DFT-PBE run on cubic manganese metal (Mn) (I4̄3m) (remark: doubtful) finished: density of states within about 0.4 eV of the Fermi level = 1.246 states/eV per atom, spin polarisation near the Fermi level = 5.37 %, largest spin moment on one atom = 2.803 μB; vs experiment: ordered moment 1.9 μB (α, for Mn, site I, low temperature)
DFT-r2SCAN run on NbTi3O8 (C2/m) (remark: doubtful) finished: density of states within about 0.4 eV of the Fermi level = 0.358 states/eV per atom